Calculated properties

Within SevenNet-0 (machine-learned potential), K2 Se4 Sn1 Zn1 (I4̄2m, tetragonal) is found to have a modulus of rigidity (Hill average) of 7.41 GPa, an aggregate Young's modulus Y (VRH) of 19.52 GPa, a second-order elastic constant C11 of 25.92 GPa, a second-order elastic constant C12 of 12.80 GPa, a second-order elastic constant C13 of 8.17 GPa and a second-order elastic constant C33 of 53.80 GPa.
Al1 In3 P2 Sb2 (Cm, monoclinic) was studied in PET-MAD-S 1.6 (machine-learned potential), where its modulus of rigidity (Hill average) equals 27.24 GPa, its aggregate Young's modulus Y (VRH) equals 70.13 GPa, its highest Gamma-point phonon wavenumber of the calculated cell equals 393.5 1/cm, its relative energy E_rel (reference: Fmm2 ordering) equals -18.69 meV atom⁻¹, its polycrystalline Poisson's ratio ν (Hill average) equals 0.287 and its Vickers hardness (empirical model) equals 4.113 GPa.
Ag1 V3 (Pm3̄m, cubic) was studied in PET-OMAD-S (machine-learned potential), where its modulus of rigidity (Hill average) equals 24.36 GPa, its aggregate Young's modulus Y (VRH) equals 69.64 GPa, its second-order elastic constant C11 equals 167.2 GPa, its second-order elastic constant C12 equals 162.7 GPa, its second-order elastic constant C44 equals 70.84 GPa and its polycrystalline Poisson's ratio ν (Hill average) equals 0.429.
Within PET-OMat-S (machine-learned potential), Co7 Ti2 (Fmmm, orthorhombic) is found to have a modulus of rigidity (Hill average) of 75.20 GPa, an aggregate Young's modulus Y (VRH) of 196.6 GPa, a polycrystalline Poisson's ratio ν (Hill average) of 0.307, a polycrystalline P-wave velocity of 5.848 km/s, a transverse sound velocity v_t of the polycrystalline aggregate of 3.084 km/s and a Debye temperature from elastic constants of 450.1 K.
Cl6 K1 Rb1 Sn1 (I4̄, tetragonal) was studied in PET-OMAD-S+D3(BJ) (machine-learned potential), where its modulus of rigidity (Hill average) equals 7.78 GPa, its aggregate Young's modulus Y (VRH) equals 20.55 GPa, its second-order elastic constant C11 equals 34.82 GPa, its second-order elastic constant C12 equals 7.84 GPa, its second-order elastic constant C13 equals 16.08 GPa and its second-order elastic constant C33 equals 23.06 GPa.
Within PET-OMAD-S (machine-learned potential), Ba2 Hf1 O4 (I4/mmm, tetragonal) is found to have a modulus of rigidity (Hill average) of 59.78 GPa, an aggregate Young's modulus Y (VRH) of 152.6 GPa, a second-order elastic constant C11 of 232.5 GPa, a second-order elastic constant C12 of 55.92 GPa, a second-order elastic constant C13 of 65.50 GPa and a second-order elastic constant C33 of 187.9 GPa.
Al1 As3 Ga5 Sb3 (P3m1, trigonal) was studied in PET-OMAD-S (machine-learned potential), where its modulus of rigidity (Hill average) equals 29.69 GPa, its aggregate Young's modulus Y (VRH) equals 75.30 GPa, its second-order elastic constant C11 equals 96.81 GPa, its second-order elastic constant C12 equals 33.54 GPa, its second-order elastic constant C13 equals 29.26 GPa and its second-order elastic constant C33 equals 109.4 GPa.
Within MACE-MPA-0 (machine-learned potential), O4 Pb1 Sr3 (Pm3̄m, cubic) is found to have a modulus of rigidity (Hill average) of 48.22 GPa, an aggregate Young's modulus Y (VRH) of 121.8 GPa, a second-order elastic constant C11 of 154.1 GPa, a second-order elastic constant C12 of 51.71 GPa, a second-order elastic constant C44 of 46.34 GPa and a polycrystalline Poisson's ratio ν (Hill average) of 0.263.
Within PET-OMat-S (machine-learned potential), MnGa2Al6 (P-62m) is found to have a modulus of rigidity (Hill average) of 29.46 GPa, an aggregate Young's modulus Y (VRH) of 79.21 GPa, a second-order elastic constant C11 of 154.7 GPa, a second-order elastic constant C12 of 71.42 GPa, a second-order elastic constant C13 of 61.48 GPa and a second-order elastic constant C33 of 94.94 GPa.
Cu5Pb (C2/m) was studied in PET-MAD-S 1.6 (machine-learned potential), where its modulus of rigidity (Hill average) equals 22.74 GPa, its aggregate Young's modulus Y (VRH) equals 62.85 GPa, its polycrystalline Poisson's ratio ν (Hill average) equals 0.382, its polycrystalline P-wave velocity equals 3.413 km/s, its transverse sound velocity v_t of the polycrystalline aggregate equals 1.493 km/s and its Debye temperature from elastic constants equals 207.1 K.
Al2 Fe3 Ga1 (P3̄m1, trigonal) was studied in PBEsol, where its modulus of rigidity (Hill average) equals 102.5 GPa, its aggregate Young's modulus Y (VRH) equals 261.1 GPa, its second-order elastic constant C11 equals 361.1 GPa, its second-order elastic constant C12 equals 122.2 GPa, its second-order elastic constant C13 equals 91.78 GPa and its second-order elastic constant C33 equals 393.4 GPa.
PtZr3S6Se2 (R-3m) was studied in PBEsol, where its modulus of rigidity (Hill average) equals 22.83 GPa, its aggregate Young's modulus Y (VRH) equals 57.75 GPa, its second-order elastic constant C11 equals 77.07 GPa, its second-order elastic constant C12 equals 23.50 GPa, its second-order elastic constant C13 equals 22.38 GPa and its second-order elastic constant C33 equals 78.01 GPa.
Cd4 Mg3 S2 Se5 (R3m, rhombohedral) was studied in PET-OMat-S (machine-learned potential), where its modulus of rigidity (Hill average) equals 33.64 GPa, its aggregate Young's modulus Y (VRH) equals 85.84 GPa, its second-order elastic constant C11 equals 109.5 GPa, its second-order elastic constant C12 equals 41.43 GPa, its second-order elastic constant C13 equals 40.67 GPa and its second-order elastic constant C33 equals 109.8 GPa.
Within PET-OMAD-S (machine-learned potential), hP12-WB₂ (P6₃/mmc, hexagonal) is found to have a modulus of rigidity (Hill average) of 205.7 GPa, an aggregate Young's modulus Y (VRH) of 504.8 GPa, a second-order elastic constant C11 of 548.0 GPa, a second-order elastic constant C12 of 148.6 GPa, a second-order elastic constant C13 of 186.5 GPa and a second-order elastic constant C33 of 651.7 GPa.
Within PBEsol, Ca1 Cd1 O2 (P4/mmm, tetragonal) is found to have a modulus of rigidity (Hill average) of 66.39 GPa, an aggregate Young's modulus Y (VRH) of 169.8 GPa, a second-order elastic constant C11 of 214.6 GPa, a second-order elastic constant C12 of 90.17 GPa and a second-order elastic constant C13 of 78.66 GPa.
Os4Rh5 (I4/mmm) (on the lattice of Os4Pt5) was studied in PET-OMat-S (machine-learned potential), where its modulus of rigidity (Hill average) equals 135.9 GPa, its aggregate Young's modulus Y (VRH) equals 339.1 GPa, its second-order elastic constant C11 equals 402.0 GPa, its second-order elastic constant C12 equals 104.8 GPa, its second-order elastic constant C13 equals 158.7 GPa and its second-order elastic constant C33 equals 368.6 GPa.
Within MACE-MPA-0 (machine-learned potential), Ta3NbSn2Se12 (P1) (remark: doubtful: it relaxed to a cell whose proportions differ from the given one's by over 8%) is found to have a modulus of rigidity (Hill average) of 6.70 GPa, an aggregate Young's modulus Y (VRH) of 16.71 GPa, a polycrystalline Poisson's ratio ν (Hill average) of 0.246, a polycrystalline P-wave velocity of 1.809 km/s, a transverse sound velocity v_t of the polycrystalline aggregate of 1.050 km/s and a Debye temperature from elastic constants of 114.7 K.
Y3SiN (Pm-3m) was studied in SevenNet-l3i5 (machine-learned potential), where its modulus of rigidity (Hill average) equals 40.80 GPa, its aggregate Young's modulus Y (VRH) equals 103.0 GPa, its second-order elastic constant C11 equals 139.6 GPa, its second-order elastic constant C12 equals 38.16 GPa, its second-order elastic constant C44 equals 35.26 GPa and its polycrystalline Poisson's ratio ν (Hill average) equals 0.262.
Within SOGGA, PdTaF6 (Fm-3m) is found to have a modulus of rigidity (Hill average) of 1.29 GPa, an aggregate Young's modulus Y (VRH) of 3.81 GPa, a second-order elastic constant C11 of 40.30 GPa, a second-order elastic constant C12 of 38.26 GPa, a second-order elastic constant C44 of 1.50 GPa and a polycrystalline Poisson's ratio ν (Hill average) of 0.484.
Be3 Hg2 Se5 (R3m, rhombohedral) was studied in SevenNet-0 (machine-learned potential), where its modulus of rigidity (Hill average) equals 17.13 GPa, its aggregate Young's modulus Y (VRH) equals 46.85 GPa, its second-order elastic constant C11 equals 83.22 GPa, its second-order elastic constant C12 equals 43.31 GPa, its second-order elastic constant C13 equals 41.24 GPa and its second-order elastic constant C33 equals 118.7 GPa.
Within PET-OMat-S (machine-learned potential), Ga1 In2 Zr1 (I4/mmm, tetragonal) is found to have a modulus of rigidity (Hill average) of 56.79 GPa, an aggregate Young's modulus Y (VRH) of 139.4 GPa, a second-order elastic constant C11 of 147.2 GPa, a second-order elastic constant C12 of 79.72 GPa, a second-order elastic constant C13 of 37.44 GPa and a second-order elastic constant C33 of 164.1 GPa.
Within PET-OMAD-S (machine-learned potential), Cd1 Mg1 Se6 Zn4 (P3m1, trigonal) is found to have a modulus of rigidity (Hill average) of 21.06 GPa, an aggregate Young's modulus Y (VRH) of 56.14 GPa, a second-order elastic constant C11 of 84.45 GPa, a second-order elastic constant C12 of 43.28 GPa, a second-order elastic constant C13 of 35.84 GPa and a second-order elastic constant C33 of 106.0 GPa.
Br2 I1 Pb1 Tl1 (Cmc2₁, orthorhombic) was studied in PET-OMat-S (machine-learned potential), where its modulus of rigidity (Hill average) equals 5.79 GPa, its aggregate Young's modulus Y (VRH) equals 15.40 GPa, its polycrystalline Poisson's ratio ν (Hill average) equals 0.331, its polycrystalline P-wave velocity equals 1.960 km/s, its transverse sound velocity v_t of the polycrystalline aggregate equals 0.986 km/s and its Debye temperature from elastic constants equals 97.12 K.
Within MACE-MPA-0 (machine-learned potential), Bi2 Hf4 In1 Zr2 (Amm2, orthorhombic) is found to have a modulus of rigidity (Hill average) of 38.65 GPa, an aggregate Young's modulus Y (VRH) of 103.2 GPa, a polycrystalline Poisson's ratio ν (Hill average) of 0.335, a polycrystalline P-wave velocity of 3.685 km/s, a transverse sound velocity v_t of the polycrystalline aggregate of 1.837 km/s and a Debye temperature from elastic constants of 215.7 K.
Within MACE-MPA-0 (machine-learned potential), Au1 Hg1 Y4 (P4/mmm, tetragonal) (with the lattice vectors of Y₄AuZn) is found to have a modulus of rigidity (Hill average) of 23.11 GPa, an aggregate Young's modulus Y (VRH) of 61.41 GPa, a second-order elastic constant C11 of 89.96 GPa, a second-order elastic constant C12 of 41.16 GPa, a second-order elastic constant C13 of 51.51 GPa and a second-order elastic constant C33 of 69.96 GPa.
Within MACE-MPA-0 (machine-learned potential), Al1 Au4 Ga3 O8 (P1, triclinic) (remark: doubtful: it relaxed to a cell whose proportions differ from the given one's by over 8%) is found to have a modulus of rigidity (Hill average) of 27.62 GPa, an aggregate Young's modulus Y (VRH) of 67.47 GPa, a polycrystalline Poisson's ratio ν (Hill average) of 0.221, a polycrystalline P-wave velocity of 3.264 km/s, a transverse sound velocity v_t of the polycrystalline aggregate of 1.952 km/s and a Debye temperature from elastic constants of 252.7 K.
Within PET-OMat-S (machine-learned potential), Cu3NbSe4 (I-42m) is found to have a modulus of rigidity (Hill average) of 14.65 GPa, an aggregate Young's modulus Y (VRH) of 40.87 GPa, a second-order elastic constant C11 of 77.58 GPa, a second-order elastic constant C12 of 58.17 GPa, a second-order elastic constant C13 of 57.61 GPa and a second-order elastic constant C33 of 78.39 GPa.
Within PET-MAD-S 1.6+D3(BJ) (machine-learned potential), C6 Cl2 F4 (P2₁/c, monoclinic) is found to have a modulus of rigidity (Hill average) of 4.11 GPa, an aggregate Young's modulus Y (VRH) of 10.78 GPa and a polycrystalline Poisson's ratio ν (Hill average) of 0.311.
Within PET-OMAD-S (machine-learned potential), Al4 As6 B3 P1 (Imm2, orthorhombic) is found to have a modulus of rigidity (Hill average) of 50.50 GPa, an aggregate Young's modulus Y (VRH) of 127.8 GPa, a polycrystalline Poisson's ratio ν (Hill average) of 0.266, a Vickers hardness (empirical model) of 7.625 GPa, a polycrystalline P-wave velocity of 6.269 km/s and a transverse sound velocity v_t of the polycrystalline aggregate of 3.540 km/s.
Within MACE-MPA-0 (machine-learned potential), Co4 Pd4 Pt1 (I4/mmm, tetragonal) is found to have a modulus of rigidity (Hill average) of 82.39 GPa, an aggregate Young's modulus Y (VRH) of 215.6 GPa, a second-order elastic constant C11 of 313.7 GPa, a second-order elastic constant C12 of 95.51 GPa, a second-order elastic constant C13 of 152.1 GPa and a second-order elastic constant C33 of 261.0 GPa.
Within SevenNet-0 (machine-learned potential), Hg2 S3 Zn1 (Cc, monoclinic) is found to have a modulus of rigidity (Hill average) of 17.27 GPa, an aggregate Young's modulus Y (VRH) of 46.74 GPa, a polycrystalline Poisson's ratio ν (Hill average) of 0.353, a polycrystalline P-wave velocity of 3.470 km/s, a transverse sound velocity v_t of the polycrystalline aggregate of 1.653 km/s and a Debye temperature from elastic constants of 190.2 K.
Within PET-OMat-S (machine-learned potential), Mn1 Ru5 (Amm2, orthorhombic) is found to have a modulus of rigidity (Hill average) of 161.2 GPa, an aggregate Young's modulus Y (VRH) of 401.4 GPa, a polycrystalline Poisson's ratio ν (Hill average) of 0.245, a polycrystalline P-wave velocity of 6.409 km/s, a transverse sound velocity v_t of the polycrystalline aggregate of 3.726 km/s and a Debye temperature from elastic constants of 518.8 K.